Calculated properties

[DFT (r2SCAN)] zinc-blende indium phosphide, As_{In}, defect charge +1, spin magnetic moment 1 μ_B: distance between As and its nearest P neighbour = 2.46 angstrom, radial force constant of the shortest As–P pair = 3.3 eV/Å², interatomic distance r between As and its 2nd–4th closest P atoms = 2.48 angstrom, k_stretch(As–P) for the 2nd–4th closest P atoms to As = 2.8 eV/Å²